Crystal; Case; Functional; Remark; Initial-state O 1s binding-energy shift (relative to its element's mean in the defect-free film) [eV]; Initial-state O 1s binding-energy shift (relative to the same atom without the defect) [eV]
a-InGaZnO (In:Ga:Zn = 2:1:3); "O atom (bonded to 4 In; 2.79 Å from the defect) at interstitial H (charge -1; as a hydroxyl; nearest metals Zn at 2.5 Å, In at 2.7 Å, Zn at 2.7 Å, Zn at 2.8 Å and In at 3.1 Å)"; DFT (r2SCAN); "not checked against measurements; a learned potential made the glass; metals trap two of the electrons, and in HSE06 such forms are almost never as stable as charge +1; includes a lasting rearrangement of the glass; without the cell's charged background, about 0.2 eV higher per unit of positive charge; with the core hole its sign may differ"; 0.55; 0.39